formula  symmetry  system  method  remark  result
Mg3Pb3P2TeO14  P321  Si incorporated on the P sublattice (Si_P), 1 out of 4  WC  -  net spin moment of the cell 0.917 μB; largest spin moment on one atom 0.085 μB
SrPtSb2  Cmcm  -  DFT-PBEsol  -  energy of formation -0.76 eV/atom
Al4NP2As  Pmm2  neutral P vacancy defect (Vac_P) (site 1 of 2), 32 atoms per supercell, pure elements as reference  hybrid DFT (HSE06)  doubtful: it includes the strain energy of another functional's geometry  defect formation energy 4.01 eV
Nb4Mo  I4/m  -  MACE-MPA-0 (machine-learned potential)  -  energy of formation -0.06 eV/atom
YSc2N3  P-3m1  Zr incorporated on the Sc sublattice (Zr_Sc), 1 out of 8  DFT-PBEsol  -  density of states within about 0.4 eV of the Fermi level 0.090 states/eV per atom
Co5Ga3Sn2  P21/m  neutral interstitial Sn (Sn_i), supercell size: 40 atoms  DFT-PBEsol  doubtful: it relaxed to a cell whose proportions differ from the given one's by over 8%  density of states within about 0.4 eV of the Fermi level 0.964 states/eV per atom
Mn2Al5  R-3m  neutral Al vacancy defect (Vac_Al) (14-fold site), supercell size: 28 atoms  MGGAC  -  density of states within about 0.4 eV of the Fermi level 0.583 states/eV per atom
CsCdAs  -  (100) film, about 9 Å thick (on the ordered crystal's own axes), with P for the outermost As  DFT (LDA)  -  electron affinity 2.27 eV